With LC-ωPBE-D3(BJ)/SMD//B3LYP-D4, we obtain for the hydrolytic splitting of the Ge–Ge bond of the Ge model cluster GeH(GeH3)(OH)-GeH3 in water with the help of H3PO4 (3 more waters included explicitly, 1 mol dm⁻³ etchant, proceeds directly with no adduct) (remark: this method missed its lab check) a G_rel of the reactant complex (RC) at 25 °C, with the infinitely separated reactants set to zero of 20.5 kJ/mol, a relative Gibbs free energy of transition state 1 at 25 °C (Ge–O bond making, Ge–Ge bond breaking and H transfer, separated reactants = 0) of 160.7 kJ/mol, a free energy at 25 °C of the bond-cleaved intermediate with a new group on the centre, relative to the isolated reactants of 153.2 kJ/mol and a Gibbs energy ΔG of the post-reactive complex relative to the reactants at infinite separation (25 °C) of 13.3 kJ/mol.

Calculations on the cleavage of the In–N bond by HF in water for the In(OH)2(H2O)-NHIn(OH)2(H2O) cluster model of InN (3 additional explicit water molecules, 1 M etchant, pathway in which the metal first binds the incoming group) with ωB97M-V/C-PCM//B3LYP-D4 (remark: this method missed its lab check; includes the metal's uptake of water; the metal may hold too few waters; forms with a further bridge, which can be much lower, were left out) yield a G_rel of the reactant complex (RC) at 25 °C, with the infinitely separated reactants set to zero of -82.0 kJ/mol, a Gibbs free energy ΔG at 25 °C of the second transition state, in which the In–N bond breaks and H is transferred, referenced to infinitely separated reactants of -33.1 kJ/mol and a Gibbs energy ΔG of the post-reactive complex relative to the reactants at infinite separation (25 °C) of -106.9 kJ/mol.

With r2SCAN-D4/SMD//B3LYP-D4, we obtain for the aqueous cleavage of the Ga-N bond of Ga(NH2)2(NH3)-NHGa(NH2)2(NH3) (a cluster model of GaN) by F⁻ (3 further explicit waters, etchant at 1 mol/L, a path on which the metal first binds the new group) (remark: this method missed its lab check; includes the metal's uptake of water; the metal may hold too few waters; forms with a further bridge, which can be much lower, were left out) a G_rel of the reactant complex (RC) at 25 °C, with the infinitely separated reactants set to zero of -51.7 kJ/mol, an activation free energy from the separated reactants to the first transition state (Ga–F bond formation) at 25 °C of -6.7 kJ/mol, a Gibbs free energy of the intermediate (bond intact, new non-water ligand on the metal) relative to the separated reactants at 25 °C of -24.9 kJ/mol, a Gibbs free energy change ΔG on going from the separated reactants to the second TS (Ga–N scission) at 25 °C of 1.1 kJ/mol and a Gibbs energy ΔG of the post-reactive complex relative to the reactants at infinite separation (25 °C) of -30.1 kJ/mol.

With ωB97M-V/C-PCM//B3LYP-D4, we obtain for the aqueous cleavage of the Si-N bond of Si(OSi(OH)3)(OH)2-NHSiH3 (a cluster model of nitride with silica on it) by H3PO4 with H3O⁺ (3 extra explicit H2O, [preassociated etchant] = 1 M, associative mechanism) (remark: this method missed its lab check) a G_rel of the reactant complex (RC) at 25 °C, with the infinitely separated reactants set to zero of 25.2 kJ/mol, an activation free energy from the separated reactants to the first transition state (Si–O bond formation) at 25 °C of 30.1 kJ/mol, a free energy of the adduct intermediate relative to the isolated reactants at 25 °C of 3.4 kJ/mol, a Gibbs free energy change ΔG on going from the separated reactants to the second TS (Si–N scission) at 25 °C of 13.3 kJ/mol and a Gibbs energy ΔG of the post-reactive complex relative to the reactants at infinite separation (25 °C) of -51.5 kJ/mol.

With ωB97M-V/C-PCM//B3LYP-D4, we obtain for B–N bond cleavage in B(NH2)2–NHB(NH2)2 (cluster model of BN) by aqueous OH⁻ (3 extra explicit H2O, [etchant] = 1 M, associative pathway) (remark: this method missed its lab check) a G_rel of the reactant complex (RC) at 25 °C, with the infinitely separated reactants set to zero of 40.7 kJ/mol, an activation free energy from the separated reactants to the first transition state (B–O bond formation) at 25 °C of 111.4 kJ/mol, a ΔG(INT1, adduct) at 25 °C relative to separated reactants of 60.8 kJ/mol, a Gibbs energy ΔG of transition state 2 (transfer of hydrogen) relative to the infinitely separated reactants at 25 °C of 88.5 kJ/mol, a Gibbs free energy of the second intermediate (adduct) relative to the separated reactants at 25 °C of 80.5 kJ/mol and a Gibbs free energy change from the isolated reactants to transition state 3 (boron–nitrogen bond scission) at 25 °C of 76.7 kJ/mol.

Calculations on the aqueous cleavage of the Si-Si bond of SiF3-SiH2BH3⁻ (a cluster model of boron-doped silicon) by OH⁻ (3 further explicit waters, etchant at 1 mol/L, associative path) with ωB97M-V/SMD//B3LYP-D4 (remark: this method missed its lab check; continuum solvation is poor at so high a charge) yield a G_rel of the reactant complex (RC) at 25 °C, with the infinitely separated reactants set to zero of 35.4 kJ/mol, a free energy of the adduct intermediate relative to the isolated reactants at 25 °C of -31.3 kJ/mol, a G_rel(TS2) for Si-Si scission and H transfer (T = 25 °C, isolated reactants = 0) of 93.5 kJ/mol and a Gibbs energy ΔG of the post-reactive complex relative to the reactants at infinite separation (25 °C) of -155.2 kJ/mol.

Calculations on water-induced Ta–N bond breaking at an oxidized tantalum nitride surface under aqueous conditions (cluster model: TaO(OH)2-NHTaO(OH)2) (3 extra explicit H2O, pure water, hydrolysis reaction) with ωB97M-V/SMD//B3LYP-D4 (remark: this method missed its lab check; includes the metal's uptake of water; the metal may hold too few waters; forms with a further bridge, which can be much lower, were left out) yield a G_rel of the reactant complex (RC) at 25 °C, with the infinitely separated reactants set to zero of -122.7 kJ/mol, a Gibbs free energy of activation for Ta–N bond cleavage at 25 °C relative to the separated reactants of -78.7 kJ/mol and a Gibbs energy ΔG of the post-reactive complex relative to the reactants at infinite separation (25 °C) of -162.7 kJ/mol.

Calculations on NH4⁺-assisted cleavage by F⁻ of the Si–N bond in a Si(CH3)(OH)2-NHSiH3 cluster representing SiCN in water (3 extra explicit H2O, [preassociated etchant] = 1 M, associative mechanism) with ωB97M-V/C-PCM//B3LYP-D4 (remark: this method missed its lab check) yield a G_rel of the reactant complex (RC) at 25 °C, with the infinitely separated reactants set to zero of 19.0 kJ/mol, an activation free energy from the separated reactants to the first transition state (Si–F bond formation) at 25 °C of 53.9 kJ/mol, a ΔG(INT1, adduct) at 25 °C relative to separated reactants of 37.3 kJ/mol, a Gibbs energy ΔG of transition state 2 (transfer of hydrogen) relative to the infinitely separated reactants at 25 °C of 63.4 kJ/mol, a Gibbs free energy of the second intermediate (adduct) relative to the separated reactants at 25 °C of 31.5 kJ/mol and a Gibbs free energy change from the isolated reactants to transition state 3 (silicon–nitrogen bond scission) at 25 °C of 30.9 kJ/mol.